Mn in fcc Ir (at the Σ3 (111)[1-10] coherent twin STGB), taking the place of iridium atoms, 1.3 solute atoms per square nanometre | DFT-r2SCAN | nearest-neighbour Mn–Ir spacing (minimum) 2.71 angstrom | Mn solute Bader net charge 1.00 e | normal expansion relative to the clean grain boundary -0.01 angstrom | Mn solute magnetic moment 3.47 μ_B